Calculated properties

Formula, Space group, Case, Theory, Remark, Substitution energy E_sub [eV]
Rb2NaInI4, P2/m, "Tl substituting for In, 1 in 4", r2SCAN+D4, doubtful: it includes the strain energy of another functional's geometry, -0.52
GeSe2Sn, "P3m1, no. 156", "substitutional Li on the Ge site (site 2 of 3), 1 in 9", HSE06, doubtful: it includes the strain energy of another functional's geometry, -1.82
AgCu2I4, "P-42m, no. 111", "substitutional Cd on the Cu site, 1 in 8", vdW-DF3-opt1, doubtful: it includes the strain energy of another functional's geometry, -1.12
GaPd5Y, "P4/mmm, no. 123", "substitutional Cd on the Ga site, 1 in 4", MS-B86bl, doubtful: it includes the strain energy of another functional's geometry, 2.22